First-principles data

gas-phase dissociative ionization e⁻ + B(O)Me → BO + CH3⁺ + 2 e⁻; CCSD(T)//ωB97X-D3(BJ) (remark: not checked against measurements); thermochemical threshold energy at 0 K: 14.63 eV